Computed values

## V3Tc2 in I4/mmm, (112) surface
r2SCAN meta-GGA results
surface energy: 3.43 J/m²

## N2TaZr3(112) surface in Cmcm, no. 63
r2SCAN meta-GGA results
surface energy: 2.36 J/m²

## GaHg2NaSe4(101) surface in I-4, no. 82
r2SCAN meta-GGA results
remark: perhaps lowered by a distortion
surface energy: 0.41 J/m²

## In2MgN4Sn(100) surface in Pmn2_1, no. 31
r2SCAN+rVV10 results
surface energy: 1.84 J/m²

## rock-salt manganese(II) oxide(100) surface in Fm-3m, no. 225
r2SCAN+U results
surface energy: 0.80 J/m²

## Bi2S2Te(301) surface in Pnma, no. 62
r2SCAN+rVV10 results
surface energy: 0.26 J/m²

## AgAsBa2Li2Te2(21-30) surface in P6_3mc, no. 186
r2SCAN+rVV10 results
surface energy: 0.63 J/m²

## Ti6Ru7Be in R-3, (40-41) surface
r2SCAN meta-GGA results
surface energy: 2.94 J/m²

## BiCl4Cu(102) surface in P4_122, no. 91
r2SCAN meta-GGA results
surface energy: 0.14 J/m²

## AgIn3As2S2 in P-4m2, (001) surface
r2SCAN+rVV10 results
surface energy: 0.37 J/m²

## AgCaKO4Sn(100) surface in P2_1/c, no. 14
r2SCAN+rVV10 results
surface energy: 0.96 J/m²

## Ga2GeLi2O8Ti(10-10) surface in R3, no. 146
r2SCAN meta-GGA results
surface energy: 1.17 J/m²

## Cd2S2Sb2Se3(0001) surface in R3m, no. 160
r2SCAN+rVV10 results
surface energy: 0.20 J/m²

## AlCuMo2O8(1-10) surface in P-1, no. 2
r2SCAN meta-GGA results
surface energy: 0.30 J/m²

## GeHf3Si5(110) surface in Cmcm, no. 63
r2SCAN meta-GGA results
surface energy: 1.48 J/m²

## Hf3Li2Te7(0001) surface in R3, no. 146
r2SCAN+rVV10 results
surface energy: 0.25 J/m²